First-principles data

When ThMn₂GaGe (space group I4mm) is calculated with DFT-r2SCAN, the net magnetic moment is 0.00 μB/atom.
When Tl8TeSe3 (space group R-3m) is calculated with DFT-PBE, the net magnetic moment is 0.00 μB/atom.
We ran DFT-HSE06 on LuSF (space group R3̄m) and found that its net magnetic moment is 0.00 μB/atom.
We ran r2SCAN+rVV10 on Na3Y3Po2Se4 (space group R3m) and found that its net magnetic moment is 0.00 μB/atom.
We ran r2SCAN+rVV10 on Li₂SeCl₆ (space group P4₂/mnm) and found that its net magnetic moment is 0.00 μB/atom.
When Ni₅Sb (space group C2/m) is calculated with DFT-PBEsol, the net magnetic moment is 0.00 μB/atom.
When CrCoAs (space group P-62m) is calculated with DFT-r2SCAN, the net magnetic moment is 1.42 μB/atom.
When PbScO(BO₃) (space group P2₁/m) is calculated with DFT-r2SCAN, the net magnetic moment is 0.00 μB/atom.
When Ag₂MnF₄ (space group I4/mmm) is calculated with r2SCAN+U, the net magnetic moment is 0.00 μB/atom.
We ran HSEsol on Ag₂PdBr₆ (space group R3̄) and found that its net magnetic moment is 0.00 μB/atom.
We ran r2SCAN+U on Cs₂NiO₃ (space group P1̄) and found that its net magnetic moment is 0.67 μB/atom.
When Cs₃RbSe₂ (space group Pmc2₁) is calculated with r2SCAN+rVV10, the net magnetic moment is 0.00 μB/atom.
We ran DFT-PBEsol on ScRh3B (space group Pmmm) (remark: the magnetic order is undecided) and found that its net magnetic moment is 0.04 μB/atom.
When Cs₃SbS₃ (space group R3c) is calculated with DFT-r2SCAN, the net magnetic moment is 0.00 μB/atom.
We ran DFT-r2SCAN on Ag₃SbS₄ (space group R3c) and found that its net magnetic moment is 0.00 μB/atom.
We ran r2SCAN+rVV10 on Na2Ba2OTe2 (space group P4/nmm) and found that its net magnetic moment is 0.00 μB/atom.